Relaxed structures from a DFT study of SiH3SiHSiH3 adsorbed on Si-terminated CoSi2(111) precovered with 6.3 CH2CHCH2 per nm²

They can include metastable forms and reference structures, such as a clean host or a free molecule. Learned potentials proposed many of the starting structures, and made any amorphous part.

A slab (C21Co36H42Si75), relaxed in rev-vdW-DF2 with the first 54 atoms held:
174
Lattice="11.3475 0 0 -5.6737 9.8272 0 0 0 32.5" pbc="T T F"
Si 0 2.184 6
Si 3.783 2.184 6
Si 7.565 2.184 6
Si -1.891 5.46 6
Si 1.891 5.46 6
Si 5.674 5.46 6
Si -3.782 8.735 6
Si 0 8.735 6
Si 3.783 8.735 6
Co 1.891 1.092 6.772
Co 5.674 1.092 6.772
Co 9.456 1.092 6.772
Co 0 4.368 6.772
Co 3.783 4.368 6.772
Co 7.565 4.368 6.772
Co -1.891 7.643 6.772
Co 1.891 7.643 6.772
Co 5.674 7.643 6.772
Si 0 0 7.544
Si 3.783 0 7.544
Si 7.565 0 7.544
Si -1.891 3.276 7.544
Si 1.891 3.276 7.544
Si 5.674 3.276 7.544
Si -3.783 6.552 7.544
Si 0 6.552 7.544
Si 3.783 6.552 7.544
Si 1.891 1.092 9.088
Si 5.674 1.092 9.088
Si 9.456 1.092 9.088
Si 0 4.368 9.088
Si 3.783 4.368 9.088
Si 7.565 4.368 9.088
Si -1.891 7.643 9.088
Si 1.891 7.643 9.088
Si 5.674 7.643 9.088
Co 0 0 9.861
Co 3.783 0 9.861
Co 7.565 0 9.861
Co -1.891 3.276 9.861
Co 1.891 3.276 9.861
Co 5.674 3.276 9.861
Co -3.783 6.552 9.861
Co 0 6.552 9.861
Co 3.783 6.552 9.861
Si 0 2.184 10.633
Si 3.783 2.184 10.633
Si 7.565 2.184 10.633
Si -1.891 5.46 10.633
Si 1.891 5.46 10.633
Si 5.674 5.46 10.633
Si -3.782 8.735 10.633
Si 0 8.735 10.633
Si 3.783 8.735 10.633
Si 5.709 3.265 12.141
Si 7.568 0.013 12.206
Si 1.88 3.301 12.157
Si 9.458 3.267 12.18
Si -3.72 6.534 12.152
Si 0.033 6.562 12.208
Si 3.772 6.566 12.162
Si -1.843 9.787 12.163
Si 5.652 9.806 12.156
Co 3.808 2.173 12.855
Co 5.732 5.448 12.889
Co -3.752 8.705 12.895
Co 0.015 2.141 13.007
Co 7.549 2.221 12.987
Co -1.868 5.449 13.044
Co 0.023 8.737 13.039
Co 3.77 8.715 13.051
Co 1.933 5.489 13.172
Si 1.939 1.055 13.482
Si 3.854 4.337 13.469
Si 5.719 7.625 13.533
Si 0.01 4.333 13.602
Si 5.629 1.114 13.735
Si 9.42 1.116 13.717
Si 7.558 4.415 13.773
Si -1.909 7.662 13.753
Si 1.848 7.691 13.873
Si 3.557 2.264 15.136
Si 5.564 5.562 15.164
Si -3.904 8.792 15.217
Si -0.23 2.334 15.331
Si 7.373 2.378 15.264
Si 3.583 8.861 15.332
Si -2.122 5.613 15.375
Si -0.196 8.783 15.379
Si 1.71 5.732 15.519
Co 3.568 4.488 15.637
Co 1.66 1.199 15.667
Co -0.196 4.562 15.812
Co 5.467 7.749 15.75
Co 9.246 1.244 16.003
Co 5.387 1.225 16.103
Co -2.065 7.737 16.128
Co 7.379 4.508 16.301
Co 1.795 7.86 16.416
Si 7.298 0.279 16.467
Si 5.326 3.445 16.478
Si 11.221 0.087 16.627
Si 1.673 3.421 16.609
Si 3.45 0.188 16.697
Si 3.761 6.548 16.738
Si -1.933 3.411 16.805
Si 7.223 6.768 16.782
Si -0.148 6.636 16.961
H 8.142 4.713 17.597
H 9.405 0.847 17.882
C 8.374 0.429 17.991
C 2.742 8.775 18.119
C -2.46 7.931 18.167
Si 5.343 1.653 18.338
H 2.317 2.024 18.339
H 3.718 8.326 18.298
H 3.188 3.523 18.425
Si 6.628 3.83 18.378
C 0.254 0.107 18.533
H -0.751 2.166 18.496
C 2.174 3.113 18.457
H 4.482 5.055 18.456
C 1.591 8.069 18.471
H -4.793 9.039 18.483
C -2.351 9.396 18.507
H 0.961 0.938 18.634
C -1.29 3.11 18.642
C 3.842 5.944 18.595
C -3.657 7.115 18.598
H -1.589 7.453 18.566
H -0.508 3.86 18.704
H 0.702 8.647 18.742
H 7.933 0.949 18.843
H 7.567 2.755 18.756
H -1.255 5.534 18.818
H 2.841 5.541 18.812
C -0.291 6.067 18.862
H 4.063 1.991 19.005
H 0.49 5.294 18.961
H 1.723 7.152 19.03
H -1.375 9.537 19.003
H -3.337 6.192 19.104
H -3.098 9.807 19.193
H -4.335 7.625 19.291
H 6.366 4.713 19.548
H 5.358 7.133 19.642
C 10.831 0.028 19.821
C 1.665 3.309 19.844
C 4.364 6.701 19.761
H 4.191 9.356 19.849
C 9.314 3.032 19.934
H 0.637 3.031 20.081
C -0.296 6.884 20.135
H -0.771 7.869 20.132
H 8.948 2.035 20.195
Si 6.072 1.042 20.542
H 3.515 3.93 20.713
H 7.358 0.319 20.816
H -1.859 5.013 20.75
C 2.466 3.664 20.86
C -2.22 3.992 20.853
C 3.756 6.852 20.943
C -0.024 0.466 20.987
H 0.949 0.956 21.066
H 2.762 6.446 21.139
H 4.968 0.25 21.174
H 6.132 2.36 21.254
C 0.176 6.457 21.312
H 0.642 5.479 21.426
H 4.236 7.41 21.749
H 8.587 3.761 21.774
H 10.754 0.349 21.911
H 2.092 3.696 21.886
H 0.098 7.087 22.201
